Computed values

Formula, Symmetry, System, measured, Method, Theoretical bandgap [eV]
In₂Al₅P₅Sb₂, "R3m, No. 160", +3% uniaxial strain along [11-20], -, HSE06 hybrid DFT, 0.70
HfPdBi intermetallic, "P-62m, No. 189", -, -, TM, 0.00
K2PtF6, P-3m1, -, -, GW (G0W0 from PBE), 6.58
C31H19N3, Cc, -, -, optB88-vdW, 2.24
ZrMn₂Pd₉ intermetallic, "P4/mmm, No. 123", +2.4% uniaxial strain along [100], -, AM05, 0.00
Hf4SnS7Se3, P3m1, -, -, HSE06+D3, 1.29
HfRh₅ intermetallic, "Cmmm, No. 65", +1% biaxial strain in the (001) plane, -, HSE06 hybrid DFT, 0.00
C4H8N2O2Se, P-1, at 1.5 GPa, -, rVV10, 2.01
gold(III) chloride, "P2₁/c, No. 14", -, -, evGW0@PBEsol, 3.22
RbSeO2F, P21/m, "+1.6% biaxial strain in the (001) plane, other dimensions held", -, HSE03, 4.96
HgMg₂S₂Te, "P3m1, No. 156", "+1% uniaxial strain along [0001], other dimensions held", -, HSE06 hybrid DFT, 0.36
SbIn₃Se₆, "P2₁/m, No. 11", -, -, HSEsol, 1.62
cadmium tin zinc selenide Cd₃SnZnSe₅, "R3m, No. 160", -, -, HSE06 hybrid DFT, 0.00
magnesium zinc selenide MgZnSe₂, "R3m, No. 160", -, -, HSE06 hybrid DFT, 2.69
HfZrSn2S8, C2/m, -, -, HSE06@PBE, 1.18
rock-salt germanium telluride, -, at 2 GPa, "GeTe (R3m) at ambient pressure: optical gap = 0.8 eV (crystalline, approximate absorption edge, probably Burstein-shifted above the true gap)", HSE06 hybrid DFT, 0.36